r2SCAN gives LuSnSbO6 (space group P21/c) a κL along the highest-κ direction at 300 K (r2SCAN, BTE) of 7.87 W/m·K.
r2SCAN gives silver aluminum telluride (space group I-42d) (temperature: 300) a κL along the highest-κ direction at 300 K (r2SCAN, BTE) of 1.67 W/m·K, a r2SCAN-BTE orientationally averaged lattice thermal conductivity at 300 K in the isotopically pure limit of 1.64 W/m·K, a four-phonon scattering fraction for heat-carrying modes at 300 K from the Boltzmann transport equation with r2SCAN of 24.0 %, a mean free path above which phonons carry half of the heat at 300 K (Boltzmann transport, r²SCAN) of 68.5 nm, an a-axis lattice thermal conductivity at 300 K (r2SCAN, phonon BTE) of 1.67 W/m·K and a r2SCAN lattice thermal conductivity κL in the b direction at 300 K from the phonon Boltzmann equation of 1.67 W/m·K.
r2SCAN gives Na3Si3N5 (space group P-1) a κL along the highest-κ direction at 300 K (r2SCAN, BTE) of 9.03 W/m·K.
r2SCAN predicts that SrYScTe4 (space group P2/m) has a κL along the highest-κ direction at 300 K (r2SCAN, BTE) of 3.32 W/m·K.
r2SCAN predicts that mercury(II) hydroxide fluoride (space group P2_12_12_1) has a κL along the highest-κ direction at 300 K (r2SCAN, BTE) of 4.04 W/m·K.
r2SCAN+rVV10 predicts that CuAu-type In0.5Ga0.5As has a κL along the highest-κ direction at 300 K (r2SCAN, BTE) of 21.80 W/m·K.
r2SCAN+rVV10 gives RbBiO2 (space group C2/c) a κL along the highest-κ direction at 300 K (r2SCAN, BTE) of 3.81 W/m·K.
r2SCAN predicts that titanyl sulfate (space group C2/c) has a κL along the highest-κ direction at 300 K (r2SCAN, BTE) of 3.97 W/m·K.